Computed values

ωB97M-V//ωB97X-D3(BJ) gives the gas-phase dissociation Zr(OtBu)3⁺ → Zr(OtBu)2 + OtBu⁺ (rearranged) (remark: not checked against measurements; spin-contaminated) a dissociation energy at 0 K of 5.51 eV.

ωB97M-V//ωB97X-D3(BJ) predicts that the gas-phase dissociation SH(NEt2)⁺ → SH + NEt2⁺ (rearranged) (remark: not checked against measurements) has a dissociation energy at 0 K of 0.05 eV.

ωB97M-V//ωB97X-D3(BJ) gives CH2SH⁺ → H2CS⁺ + H (gas phase) (parent molecule: sulfanylmethyl radical) (remark: not checked against measurements) a dissociation energy at 0 K of 3.63 eV.

ωB97M-V//ωB97X-D3(BJ) gives the MoClBr3 + Cl⁺ dissociation channel of isolated MoCl2Br3⁺ (remark: not checked against measurements; a ground state's spin is unsure) a dissociation energy at 0 K of 5.42 eV.

ωB97M-V//ωB97X-D3(BJ) predicts that the PtF + F⁺ dissociation channel of isolated PtF2⁺ (remark: not checked against measurements) has a dissociation energy at 0 K of 10.42 eV.

ωB97M-V//ωB97X-D3(BJ) gives the ZrCl2(NSi2H6) + Cl⁺ dissociation channel of isolated ZrCl3(NSi2H6)⁺ (remark: not checked against measurements) a dissociation energy at 0 K of 8.45 eV.

ωB97M-V//ωB97X-D3(BJ) predicts that the gas-phase dissociation Ir(allyl)(CO)⁻ → Ir(CO) + allyl⁻ (remark: not checked against measurements) has a dissociation energy at 0 K of 3.54 eV.

ωB97M-V//ωB97X-D3(BJ) gives the unimolecular decomposition ZrOCl2⁻ → O + ZrCl2⁻ in vacuum (remark: not checked against measurements) a dissociation energy at 0 K of 8.00 eV.

ωB97M-V//ωB97X-D3(BJ) gives the formation of H⁺ and NiI by cleavage of the rearranged molecular ion NiHI⁺ in the gas phase (remark: not checked against measurements) a dissociation energy at 0 K of 7.61 eV.

ωB97M-V//ωB97X-D3(BJ) predicts that the formation of H⁺ and ScH2 by cleavage of the rearranged molecular ion ScH3⁺ in the gas phase (remark: not checked against measurements) has a dissociation energy at 0 K of 9.19 eV.

ωB97M-V//ωB97X-D3(BJ) predicts that the BBr2 + I⁺ dissociation channel of isolated BBr2I⁺ (remark: not checked against measurements) has a dissociation energy at 0 K of 4.05 eV.

ωB97M-V//ωB97X-D3(BJ) predicts that the gas-phase dissociation TeO2(OH)2⁺ → TeO2(OH)⁺ (rearranged) + OH (remark: not checked against measurements) has a dissociation energy at 0 K of 1.00 eV.

ωB97M-V//ωB97X-D3(BJ) gives the gas-phase dissociation HfF4(NHMe2)⁺ (in loosely held pieces) → HfF4 + HNMe2⁺ (remark: not checked against measurements) a dissociation energy at 0 K of 0.39 eV.

ωB97M-V//ωB97X-D3(BJ) gives the gas-phase reaction SiCl3(SH)⁻ → SiCl3 + SH⁻ (remark: not checked against measurements) a dissociation energy at 0 K of 2.21 eV.

ωB97M-V//ωB97X-D3(BJ) predicts that the gas-phase dissociation TaMeCl2⁺ → TaMeCl + Cl⁺ (remark: not checked against measurements; a ground state's spin is unsure) has a dissociation energy at 0 K of 10.99 eV.

ωB97M-V//ωB97X-D3(BJ) gives the gas-phase dissociation GaMe2(NHMe)⁻ → GaMe(NHMe) + CH3⁻ (remark: not checked against measurements; the ion is at best metastable) a dissociation energy at 0 K of 2.90 eV.

ωB97M-V//ωB97X-D3(BJ) gives the gas-phase dissociation ZnMe(GeH3)⁺ → Zn(GeH3)⁺ + CH3 (remark: not checked against measurements) a dissociation energy at 0 K of 1.24 eV.

ωB97M-V//ωB97X-D3(BJ) gives the gas-phase dissociation SiH2(iPr)⁻ → SiH(iPr)⁻ + H (remark: not checked against measurements) a dissociation energy at 0 K of 3.34 eV.

ωB97M-V//ωB97X-D3(BJ) gives the gas-phase dissociation AlMe3(PMe3)⁺ → AlMe3 + PMe3⁺ (remark: not checked against measurements) a dissociation energy at 0 K of 0.93 eV.

ωB97M-V//ωB97X-D3(BJ) predicts that gas-phase fragmentation of the BHBr⁻ anion to H⁻ and neutral BBr (remark: not checked against measurements) has a dissociation energy at 0 K of 2.87 eV.

ωB97M-V//ωB97X-D3(BJ) predicts that the gas-phase dissociation HfCp2Me2⁺ → HfCpMe2 + Cp⁺ (remark: not checked against measurements) has a dissociation energy at 0 K of 5.01 eV.

ωB97M-V//ωB97X-D3(BJ) predicts that the gas-phase dissociation TaO(NH2)⁻ → Ta(NH2)⁻ + O (remark: not checked against measurements) has a dissociation energy at 0 K of 8.70 eV.

ωB97M-V//ωB97X-D3(BJ) predicts that the gas-phase dissociation Al(nPr)Cl2⁻ → Al(nPr)Cl + Cl⁻ (remark: not checked against measurements) has a dissociation energy at 0 K of 2.30 eV.

ωB97M-V//ωB97X-D3(BJ) gives the gas-phase dissociation LaCl3(NHMe2)⁻ → LaCl2(NHMe2) + Cl⁻ (remark: not checked against measurements) a dissociation energy at 0 K of 2.71 eV.

ωB97M-V//ωB97X-D3(BJ) predicts that the gas-phase dissociation GeCl3(OMe)⁺ → GeCl2(OMe)⁺ + Cl (remark: not checked against measurements) has a dissociation energy at 0 K of 1.64 eV.

ωB97M-V//ωB97X-D3(BJ) gives the gas-phase dissociation W(NtBu)2(NMe2)2⁺ → W(NtBu)2(NMe2) + NMe2⁺ (remark: not checked against measurements; a ground state's spin is unsure; the ion is taken intact, though it has a lower isomer) a dissociation energy at 0 K of 5.31 eV.

ωB97M-V//ωB97X-D3(BJ) gives SiHI2⁺ → SiI2⁺ + H (gas phase) (remark: not checked against measurements) a dissociation energy at 0 K of 3.42 eV.

ωB97M-V//ωB97X-D3(BJ) gives the gas-phase dissociation NbO(OMe)2⁻ → NbO(OMe)⁻ + OCH3 (remark: not checked against measurements; a ground state's spin is unsure) a dissociation energy at 0 K of 4.67 eV.

ωB97M-V//ωB97X-D3(BJ) gives the gas-phase dissociation Nb(OEt)3⁺ → Nb(OEt)2 + OEt⁺ (rearranged) (remark: not checked against measurements) a dissociation energy at 0 K of 4.83 eV.

ωB97M-V//ωB97X-D3(BJ) gives the gas-phase dissociation HfCl2(OH)⁺ → HfCl2 + OH⁺ (remark: not checked against measurements) a dissociation energy at 0 K of 11.19 eV.

ωB97M-V//ωB97X-D3(BJ) predicts that gas-phase fragmentation of the MoBr4⁻ anion to Br⁻ and neutral MoBr3 (remark: not checked against measurements) has a dissociation energy at 0 K of 2.47 eV.

ωB97M-V//ωB97X-D3(BJ) predicts that the gas-phase dissociation SbO2Br⁻ → SbOBr⁻ + O (remark: not checked against measurements) has a dissociation energy at 0 K of 3.54 eV.